Computed values

monoclinic HfO2 (space group P21/c), (Ti_{Hf}–N_{i}) defect complex, total spin moment of 0 μB in the +3 charge state and 1 μB in the +2 charge state, with a metastable structure in the +2 charge state by DD-r²SCAN (remark: it has rearranged away from the named sites; such values missed their lab check) -> emission bandwidth at 0 K for electron capture by a center of charge +3 0.58 eV
3C-SiC (space group F-43m), Ag_{Si} center, spin magnetic moments of 3 and 2 μB in charge states 0 and -1, respectively by r2SCAN meta-GGA (remark: the spin is unsure; such values missed their lab check) -> full width at half maximum of the emission band at 0 K for hole capture at charge -1 0.31 eV
α-quartz SiO2 (space group P3221), (Vac_{O}–Vac_{O}) defect complex, spin magnetic moments of 0 and 1 μB in charge states +2 and +1, respectively by r2SCAN meta-GGA (remark: one charge is never the lowest (negative U); an unsure charge correction; such values missed their lab check) -> full width at half maximum of the emission band at 0 K for hole capture at charge +1 0.65 eV
β-Ga2O3 (space group C2/m), Ti on Ga's site next to a vacancy of O, on the Ga site with 6 O neighbours at a mean 2.00 Å and the O site with 4 Ga neighbours at a mean 2.01 Å, net spin 0 μB at charge +3 and 1 μB at charge +2 by r2SCAN meta-GGA (remark: one charge is never the lowest (negative U); the pair isn't bound at some charges; the host also self-traps holes; such values missed their lab check) -> full width at half maximum of the emission band at 0 K for hole capture at charge +2 0.55 eV
wurtzite AlN, (Ca_{Al}–Vac_{Al}) defect complex, spin magnetic moments of 2 and 1 μB in charge states +2 and +1, respectively by DD-r²SCAN (remark: the same atoms are lower as another defect; such values missed their lab check) -> emission bandwidth at 0 K for electron capture by a center of charge +2 0.51 eV
hexagonal La2O3 (space group P-3m1), C_{O} center, total spin moment of 0 μB in the +6 charge state and 1 μB in the +5 charge state, with a metastable structure in the +5 charge state by HSE06 hybrid DFT (remark: it has rearranged away from the named sites; one charge is never the lowest (negative U); an unsure charge correction; one vibration describes it poorly; the host also self-traps holes; such values missed their lab check) -> full width at half maximum of the emission band at 0 K for hole capture at charge +5 0.37 eV
monoclinic ZrO2, C_{i} center, total spin moment of 0 μB in the +4 charge state and 1 μB in the +3 charge state, with a metastable structure in the +4 charge state by HSE06 hybrid DFT (remark: one charge is never the lowest (negative U); such values missed their lab check) -> emission bandwidth at 0 K for electron capture by a center of charge +4 0.47 eV
α-Al2O3 (space group R-3c), Ge on Al's site next to a vacancy of O, net spin 1 μB at charge -2 and 0 μB at charge -3 by HISS (remark: the same atoms are lower as another defect; a lower electronic state was found; such values missed their lab check) -> full width at half maximum of the emission band at 0 K for hole capture at charge -3 0.64 eV
HfZrO4 (space group Pc), Mg on Hf's site next to a vacancy of O, on the O site with 2 Hf + 2 Zr neighbours at a mean 2.19 Å, net spin 1 μB at charge -1 and 0 μB at charge -2, in a metastable form at charge -1 by DD-r²SCAN (remark: such values missed their lab check) -> emission bandwidth at 0 K for electron capture by a center of charge -1 0.47 eV
c-Si, O_{Si} center, spin magnetic moments of 0 and 1 μB in charge states 0 and -1, respectively by DD-r²SCAN (remark: it has rearranged away from the named sites; such values missed their lab check) -> emission bandwidth at 0 K for electron capture by a center of charge 0 0.12 eV, full width at half maximum of the emission band at 0 K for hole capture at charge -1 0.10 eV
beta-Si3N4, (O_{N}–Vac_{N}) defect complex, on N bonded to 3 Si at 1.73 Å on average and N bonded to 3 Si at 1.74 Å on average, magnetization 0 μB per cell at charge +2 and 1 μB per cell at charge +1, not the lowest-energy form at charge +1 by HISS (remark: one charge is never the lowest (negative U); the pair isn't bound at some charges; such values missed their lab check) -> emission bandwidth at 0 K for electron capture by a center of charge +2 0.57 eV, full width at half maximum of the emission band at 0 K for hole capture at charge +1 0.57 eV
c-BN, Vac_{N} center, spin magnetic moments of 1 and 0 μB in charge states +2 and +1, respectively by HSE06 hybrid DFT (remark: such values missed their lab check) -> emission bandwidth at 0 K for electron capture by a center of charge +2 0.70 eV